Simulation summary

Zn₃Al₂ in I4/mmm
functional: LDA
remark: doubtful: it includes the strain energy of another functional's geometry
ΔE_f: 0.0 eV per atom

GeSi2 in P-3m1, -1.5% biaxial strain in the (0001) plane
functional: evGW0@r2SCAN
computed min. direct gap: 2.225 eV